Compound  Space group  System  Functional  Remark  Result
cubic hafnium indium nitride (HfIn₃N₄)  Pm-3m  +0.8% biaxial strain in the (110) plane  GFN1-xTB (tight binding)  without LO-TO splitting  highest Γ-point phonon frequency 311 cm⁻¹
rhombohedral ordered Cs₀.₅K₀.₅Br  R-3m  -  PET-MAD-S 1.6 (machine-learned potential)  -  minimum optical phonon frequency ω_min at the Γ point (imaginary modes negative) 60.20 cm⁻¹
orthorhombic zirconium vanadium tungsten silicide (ZrVWSi₆)  Fmm2  -  DFT-PBEsol  -  θ_D from the mean sound velocity 612.6 K
Sr2Ga2Al2TeS7  Cm  -2.4% uniaxial strain along [100]  DFT (r2SCAN)  -  atomic volume 24.6 Å3/atom
orthorhombic intermetallic CaYPd₆Au₄  Immm  -  DFT-PBEsol  -  ΔE_f -0.48 eV per atom
GaVO4  C2/m  on the lattice of AlVO4  hybrid DFT (HSE06)  -  calculated band gap 3.68 eV
tetragonal Ag1 As1 Li2 S4  I-42m  -  SCAN  -  calculated band gap 1.67 eV
orthorhombic Al2 As1 Ga1 P2  Imm2  -  DD-RSH-CAM  -  calculated band gap 2.17 eV
Ba10CaLa  I4/mmm  +2% biaxial strain in the (100) plane  r2SCAN+SOC  -  atomic volume 61.7 Å3/atom
monoclinic Cu1 S1 Se2 Sn1 Y1  Cc  +1.2% biaxial strain in the (100) plane  DFT-PBEsol  doubtful  mean electronic dielectric constant ε_∞ 11.45; long-wavelength refractive index n_∞ averaged over polarisation directions 3.383
tetragonal intermetallic MgScAu₂  P4/mmm  -  DFT (r2SCAN)  -  ΔE_f -0.76 eV per atom
monoclinic Cs1 Hf1 Li2 Rb1 Se4  P2  -  r2SCAN+D3(BJ)  -  ΔE_f -1.53 eV per atom
orthorhombic intermetallic Al₆ZrSn  Amm2  -  DFT (r2SCAN)  -  atomic volume 18.0 Å3/atom
tetragonal hafnium ruthenium arsenide (HfRu₂As₂)  I4/mmm  -  PET-MAD-S 1.6 (machine-learned potential)  -  minimum optical phonon frequency ω_min at the Γ point (imaginary modes negative) 54.99 cm⁻¹
tetragonal intermetallic SrLaYAg  P4mm  on the lattice of CaLaYAg  WC  -  electronic density of states near the Fermi level (within about 0.2 eV) 1.030 states/eV per atom
trigonal intermetallic Au₂Ga₂Sn  P-3m1  -  DFT (LDA)  -  ΔE_f -0.17 eV per atom